Calculated properties

## RbTlBr3 [R-3], point defect Hg_Tl (site 1 of 2), 1-in-6 replacement
HSE results
calculated max. energy gap near EF: 0.978 eV
calculated occupied-unoccupied gap: 0.000 eV

## ordered Al1.5Ga0.5Te5 [P1]
rVV10 results
remark: doubtful: it relaxed to a cell whose proportions differ from the given one's by over 8%
incompressibility: 22 GPa

## CaPd2Zn2 [I4/mmm], point defect Vac_Pd^0 (4-fold site), cell size N_atoms = 30
GGA-PBEsol results
density of electronic states g(E) within roughly 0.4 eV on either side of the Fermi level: 0.359 states/eV per atom

## Zr2Ge [P4/nmm]
PET-MAD-S 1.6 (machine-learned potential) results
frequency of the lowest Γ-point optical mode (negative values denote imaginary frequencies): 96.05 1/cm

## BaCaY4O8 [F-43m]
HSE results
calculated band gap: 5.3 eV

## Hf2ZrSnS8 [Pm]
PET-OMAD-S+D3(BJ) (machine-learned potential) results
frequency of the lowest Γ-point optical mode (negative values denote imaginary frequencies): 55.28 1/cm

## TiPd8 [I4/mmm], (001) surface, 5.8-Å-thick slab
BLYP results
remark: doubtful: it includes the strain energy of another functional's geometry
specific surface energy: 1.1 J/m2

## Hg2Zn6S5Se3 [P3m1]
r²SCAN results
a-axis length: 3.942 Å
c lattice constant: 26.40 Å

## rhombohedral perovskite KNbO3, point defect Pb_K, 1-in-7 replacement
r²SCAN+rVV10 results
remark: doubtful: the cell isn't fully relaxed
substitution energy: 2.3 eV

## TiSn3S4Se4 [Pm], point defect Bi_Sn (site 3 of 3), 1-in-6 replacement
optB86b-vdW results
remark: doubtful: it includes the strain energy of another functional's geometry
substitution energy: 1.1 eV

## Mg12PdIn3 [P4/mmm], point defect B_i^0, 32-atom host supercell, chemical potentials taken from the elemental phases
rMS-RPBEl results
remark: doubtful: it includes the strain energy of another functional's geometry
E_form: 1.5 eV

## Co2PtNi4 [Imm2]
r²SCAN results
density of electronic states g(E) within roughly 0.2 eV on either side of the Fermi level: 0.959 states/eV per atom
spin polarisation near the Fermi level: -67.99 %
largest on-site spin moment: 2.006 μ_B

## CaAg2C2O6 [R-3], point defect Pb_Ag, 1-in-8 replacement
BLYP+D3(BJ) results
total spin moment ms of the cell: 0.968 μ_B
largest on-site spin moment: 0.237 μ_B

## PbO [P63mc], sheet, 2 layers
r²SCAN results
remark: doubtful
electron affinity: 2.3 eV

## Y6Al2C, (111) surface slab, ~11 Å thick, indexed on the ordered crystal's axes, outermost Al replaced by Ga
GGA-PBEsol results
density of electronic states g(E) within roughly 0.2 eV on either side of the Fermi level: 0.728 states/eV per atom

## Zn4As2Se [Cmcm]
r²SCAN+rVV10+SOC results
calculated max. energy gap near EF: 0.637 eV
calculated occupied-unoccupied gap: 0.637 eV